DFT results

We ran r2SCAN with spin-orbit coupling on Ba3Sn2Te2 in R-3m and found that its E_inv (r2SCAN, negative for inverted bands) is -0.37 eV.
When SrCdBiSb in I4/mmm is calculated with r2SCAN with spin-orbit coupling, the E_inv (r2SCAN, negative for inverted bands) is -0.06 eV.
We ran r2SCAN with spin-orbit coupling on K3Cu3P2 in R-3m and found that its E_inv (r2SCAN, negative for inverted bands) is 1.46 eV.
We ran r2SCAN with spin-orbit coupling on Na4HgP2 in R-3m and found that its E_inv (r2SCAN, negative for inverted bands) is 1.50 eV.